First-principles data

* La4Ti4O12NF [F-43m]: r2SCAN+U theoretical density 5.64 g/cm3, decomposition energy ΔE_d (compound minus competing phases) 138 meV per atom
* CdBeSe2 [I-42d]: r2SCAN+rVV10 theoretical density 5.30 g/cm3, E_coh 3.47 eV/atom
* Co5Al4Ge2 [P-3m1]: DFT-r2SCAN (remark: the magnetic order is undecided) largest site-resolved magnetic moment 0.35 Bohr magnetons, magnetization 0.00 T, abs((N_↑ − N_↓)/(N_↑ + N_↓)) at E_F 0.00 %, energetic preference for ferromagnetism over the lowest-lying alternative ordering 0.0 meV per magnetic atom
* orthorhombic CdS4Tb2 [Pnma]: DFT-HSE06 (remark: 4f levels left out) calculated smallest direct gap 3.26 eV, calculated band gap with SOC 3.21 eV
* orthorhombic Ba3Bi3Sc [Cmce]: r2SCAN+rVV10 net spin moment 0.0 μB per atom
* trigonal CuPd2(0001) slab [P-3m1], slab: large: BEEF-vdW, on RPBE's structures O adsorption energy (BEEF-vdW) 1.60 eV, E_ads of OH (BEEF-vdW) 0.93 eV, ΔΔE_ads(O − OH) from DFT with BEEF-vdW 0.67 eV
* monoclinic Al12Gd12O35 [Pm]: DFT-r2SCAN theoretical density 7.41 g/cm3, decomposition energy ΔE_d (compound minus competing phases) 25 meV per atom, E_coh 6.76 eV/atom
* monoclinic HfO6Sr2Ta [P21/c], neutral oxygen vacancy (V_O): DFT-r2SCAN vacancy-induced Δμ_tot 1.26 Bohr magnetons
* monoclinic AlCaO6TiY(100) slab [Pc]: DFT-r2SCAN E_surf 1.5 J m⁻²
* monoclinic AsNa(100) slab [P21/c]: r2SCAN+rVV10 E_surf 0.3 J m⁻²
* monoclinic C8CaHf4Nb6Sn4 [P2/m]: DFT-r2SCAN heat of formation -0.7 eV/atom
* Co3Ir2Ga4Al2 [P-3m1]: DFT-PBEsol net spin moment 0.0 μB per atom